Al2C2TiW3 (P-3m1, No. 164), P-3m1 ordering, 0% unlike pairs
functional: PBEsol
average DOS within approximately ±0.4 eV of the Fermi level: 0.493 states/eV per atom
configurational energy (P3m1 ordering taken as zero): 50.78 meV/atom

MgGaAlO4 (Imma), +3% biaxial strain in the (001) plane
functional: PBEsol
volume: 10.2 A^3/atom

defect chalcopyrite CdGa2Te4 (I-4), -1% biaxial strain in the (100) plane
functional: PBEsol
hole conductivity effective mass (directional harmonic mean): 0.188 mₑ
strain energy per atom: 1.140 meV/atom
mean biaxial stress (tension positive): -0.524 GPa

Cu2CdSnO4 (P-3m1), -0.75% biaxial strain in the (0001) plane
functional: HSE06
magnetic moment: 0.07 Bohr magnetons per atom

ordered Cd0.5Zn0.5Te (P3m1, No. 156), under biaxial strain of +2% in the (0001) plane, other dimensions fixed
functional: PET-MAD-S 1.6 (machine-learned potential)
strain energy per atom: 6.992 meV/atom
mean biaxial stress (tension positive): 1.705 GPa

GeMg2O6Ti (R3, No. 146)
functional: GW (G0W0 from PBE)
calculated electronic band gap: 5.30 eV

Li2N2Th (P-3, No. 147), under 3 GPa
functional: r²SCAN+rVV10
calculated direct band gap: 2.741 eV

alpha-Sn, -1.5% uniaxial strain parallel to [111]
functional: r2SCAN
average DOS within approximately ±0.2 eV of the Fermi level: 0.026 states/eV per atom

ordered Cd0.5Hg0.5Se (P3m1, No. 156)
functional: PET-OMAD-S (machine-learned potential)
remark: without LO-TO splitting
top zone-centre optical mode: 180 cm⁻¹

Al4As7Ga3 (R3m, No. 160), [1-100]–[0001] shear strain: +1.5%
functional: r2SCAN
hole conductivity effective mass (directional harmonic mean): 0.199 mₑ

GaIn3Se2Te2 (P3m1, No. 156), +0.8% isotropic strain within the (0001) plane
functional: PBE+D3(BJ)
a: 4.152 angstrom
length of lattice vector c: 16.62 angstrom
density ρ: 5.534 g/cm³
⟨d_NN⟩: 2.716 angstrom
minimum distance from In to its nearest neighbors: 2.640 angstrom
longest In–neighbour distance in the first coordination sphere: 2.823 angstrom

Hf3V2N5 (Immm)
functional: PBEsol
average DOS within approximately ±0.2 eV of the Fermi level: 0.592 states/eV per atom

Mo5Ta3 (Pmmm, No. 47), +1.5% isotropic strain within the (010) plane
functional: r2SCAN
volume: 16.7 A^3/atom

CuRbS4Y2 (Cmcm, No. 63)
functional: PBEsol
remark: without LO-TO splitting
top zone-centre optical mode: 335 cm⁻¹

Zr2Te3Se, sheet
functional: PBE
⟨d_NN⟩: 2.800 angstrom
separation of the outermost nuclei along the surface normal: 3.656 angstrom
a: 3.917 angstrom
lattice constant b: 6.800 angstrom
mean bond length between the Zr site and its 6 nearest neighbours: 2.859 angstrom

AsLi2O6Ta (R3, No. 146), +1.2% isotropic strain within the (0001) plane
functional: HSE06@PBE
calculated electronic band gap: 4.31 eV